Task: estimate the HISS + transition-state theory with r2SCAN prefactors result for interstitial H in amorphous In-Sc-O with an In/Sc atomic ratio of 5/1 (mean value over the sites) (remark: a learned potential made the glass; not checked against measurements; only 4 of 12 sites gave a value; in r2SCAN it would probably ionise first at most sites).
Answer: log10 k_hop(100 °C) in s⁻¹, minimum-E_a transfer of H from a metal cation to a lattice oxygen giving OH, charge state -1 -1.4, log10 k_hop(250 °C) in s⁻¹, minimum-E_a transfer of H from a metal cation to a lattice oxygen giving OH, charge state -1 2.8 and log10 k_hop(400 °C) in s⁻¹, minimum-E_a transfer of H from a metal cation to a lattice oxygen giving OH, charge state -1 5.1